Task: estimate the r²SCAN result for interstitial boron atom at a 90° Shockley partial dislocation in carbon (space group No. 227) (Burgers vector 1/6⟨112⟩, line along ⟨110⟩, glide plane (111), core structure: glide set, with the double-period reconstruction, one defect per 10.1 Å of line).
Answer: shortest interatomic distance from B in the bulk crystal (charge state -1) 1.59 Å, net charge on the boron atom from Löwdin population analysis, for the bulk defect with total charge -1 -0.04 e and Hirshfeld μ(B), bulk site, charge state -1 0.01 μB

Task: estimate the r²SCAN result for B_i at the C-terminated core of the 30° Shockley partial of a basal-plane dislocation in carborundum (space group No. 186) (4H polytype, Burgers vector 1/3⟨1-100⟩, line along ⟨11-20⟩, glide plane (0001), core structure: glide set, with its core atoms paired along the line, one defect per 12.3 Å of line).
Answer: shortest interatomic distance from B in the bulk crystal (charge state +1) 1.74 Å and net charge on the boron atom from Löwdin population analysis, for the bulk defect with total charge +1 -0.25 e